We ran ωB97M-V/SMD//B3LYP-D4 on the second transition state in the aqueous cleavage of the Ge-H bond of Ge(SiH3)F2-H (a cluster model of SiGe) by HF2⁻ (3 further explicit waters, etchant at 1 mol/L, associative path; at this point: Ge-F forms and 2 H transfers) and found that its Wiberg bond index of the Ge–H bond to the leaving group is 0.87, its IAO net charge q(Ge) of the central atom is 1.14 e, its IAO partial charge of the leaving hydrogen atom is -0.15 e and its Wiberg bond order (WBO) of the forming germanium–fluorine bond is 0.27. When the transition state in the aqueous cleavage of the Ge-H bond of GeH(GeH3)2-H (a cluster model of germanium) by water (4 further explicit waters, in pure water, direct path with no adduct; at this point: Ge-O forms, Ge-H breaks and 5 H transfers) is calculated with ωB97M-V/SMD//B3LYP-D4, the Wiberg bond index of the Ge–H bond to the leaving group is 0.52, the IAO net charge q(Ge) of the central atom is 0.36 e, the IAO partial charge of the leaving hydrogen atom is -0.28 e and the Wiberg bond order (WBO) of the forming germanium–oxygen bond is 0.36. We ran ωB97M-V/SMD//B3LYP-D4 on the first intermediate in the aqueous cleavage of the Ge-H bond of GeH(SiH3)(OH)-H (a cluster model of SiGe) by OH⁻ (3 further explicit waters, etchant at 1 mol/L, associative path; at this point: adduct) and found that its Wiberg bond index of the Ge–H bond to the leaving group is 0.93, its IAO net charge q(Ge) of the central atom is 0.65 e and its IAO partial charge of the leaving hydrogen atom is -0.12 e. We ran ωB97M-V/SMD//B3LYP-D4 on the first transition state in the aqueous cleavage of the Ge-H bond of Ge(SiH3)2F-H (a cluster model of SiGe) by OH⁻ (3 further explicit waters, etchant at 1 mol/L, associative path; at this point: Ge-O forms and 2 H transfers) and found that its Wiberg bond index of the Ge–H bond to the leaving group is 0.94, its IAO net charge q(Ge) of the central atom is 0.53 e, its IAO partial charge of the leaving hydrogen atom is -0.08 e and its Wiberg bond order (WBO) of the forming germanium–oxygen bond is 0.15. We ran ωB97M-V/SMD//B3LYP-D4 on the transition state in the aqueous cleavage of the Ge-H bond of GeH2(SiH3)-H (a cluster model of SiGe) by HF2⁻ (3 further explicit waters, etchant at 1 mol/L, direct path with no adduct; at this point: Ge-F forms, Ge-H breaks and H transfer) and found that its Wiberg bond index of the Ge–H bond to the leaving group is 0.37, its IAO net charge q(Ge) of the central atom is 0.53 e, its IAO partial charge of the leaving hydrogen atom is -0.26 e and its Wiberg bond order (WBO) of the forming germanium–fluorine bond is 0.36. When the second transition state in the aqueous cleavage of the Ge-H bond of Ge(SiH3)2(OH)-H (a cluster model of SiGe) by F⁻ (3 further explicit waters, etchant at 1 mol/L, associative path; at this point: Ge-H breaks and 2 H transfers) is calculated with ωB97M-V/SMD//B3LYP-D4, the Wiberg bond index of the Ge–H bond to the leaving group is 0.19, the IAO net charge q(Ge) of the central atom is 0.83 e and the IAO partial charge of the leaving hydrogen atom is -0.29 e. When the second transition state in the aqueous cleavage of the Ge-H bond of GeF3-H by F⁻ (3 further explicit waters, etchant at 1 mol/L, associative path; at this point: Ge-F forms, Ge-H breaks and 3 H transfers) is calculated with ωB97M-V/SMD//B3LYP-D4, the Wiberg bond index of the Ge–H bond to the leaving group is 0.33, the IAO net charge q(Ge) of the central atom is 1.77 e, the IAO partial charge of the leaving hydrogen atom is -0.17 e and the Wiberg bond order (WBO) of the forming germanium–fluorine bond is 0.47. When the transition state in the aqueous cleavage of the Ge-H bond of GeH2(GeH3)-H (a cluster model of germanium) by water (3 further explicit waters, in pure water, direct path with no adduct; at this point: Ge-O forms, Ge-H breaks and 4 H transfers) is calculated with ωB97M-V/SMD//B3LYP-D4, the Wiberg bond index of the Ge–H bond to the leaving group is 0.53, the IAO net charge q(Ge) of the central atom is 0.47 e, the IAO partial charge of the leaving hydrogen atom is -0.29 e and the Wiberg bond order (WBO) of the forming germanium–oxygen bond is 0.38. We ran ωB97M-V/SMD//B3LYP-D4 on the second transition state in the aqueous cleavage of the Ge-H bond of Ge(SiH3)2F-H (a cluster model of SiGe) by F⁻ (3 further explicit waters, etchant at 1 mol/L, associative path; at this point: Ge-F forms, Ge-H breaks and 2 H transfers) and found that its Wiberg bond index of the Ge–H bond to the leaving group is 0.29, its IAO net charge q(Ge) of the central atom is 0.79 e and its IAO partial charge of the leaving hydrogen atom is -0.26 e. When the transition state in the aqueous cleavage of the Ge-H bond of GeH(GeH3)2-H (a cluster model of germanium) by H2F3⁻ (3 further explicit waters, etchant at 1 mol/L, direct path with no adduct; at this point: Ge-F forms, Ge-H breaks and H transfer) is calculated with ωB97M-V/SMD//B3LYP-D4, the Wiberg bond index of the Ge–H bond to the leaving group is 0.35, the IAO net charge q(Ge) of the central atom is 0.44 e, the IAO partial charge of the leaving hydrogen atom is -0.24 e and the Wiberg bond order (WBO) of the forming germanium–fluorine bond is 0.34. When GeH(GeH₃)F-H in water (before the bond indicated by the dash is attacked) is calculated with ωB97M-V/SMD//B3LYP-D4, the Wiberg bond index of the Ge–H bond to the leaving group is 0.94, the IAO net charge q(Ge) of the central atom is 0.77 e, the IAO partial charge of the leaving hydrogen atom is -0.10 e, the HOMO eigenvalue is -9.987 eV and the lowest virtual orbital energy ε_L (possibly a diffuse state) is 1.102 eV. When the first transition state in the aqueous oxidation of the Ge-H bond of GeF3-H by H2O2 (3 further explicit waters, etchant at 1 mol/L, multistep oxidation; at this point: 2 Ge-O bonds form) is calculated with ωB97M-V/SMD//B3LYP-D4, the Wiberg bond index of the Ge–H bond to the leaving group is 0.89, the IAO net charge q(Ge) of the central atom is 1.67 e, the IAO partial charge of the leaving hydrogen atom is -0.07 e and the Wiberg bond order (WBO) of the forming germanium–oxygen bond is 0.15. We ran ωB97M-V/SMD//B3LYP-D4 on the first intermediate in the aqueous cleavage of the Ge-H bond of GeH(GeH3)2-H (a cluster model of germanium) by water (helped by ethylenediamine) (3 further explicit waters, etchant at 1 mol/L, associative path; at this point: adduct) and found that its Wiberg bond index of the Ge–H bond to the leaving group is 0.92, its IAO net charge q(Ge) of the central atom is 0.43 e, its IAO partial charge of the leaving hydrogen atom is -0.11 e and its Ge-O WBO (newly formed bond) is 0.38.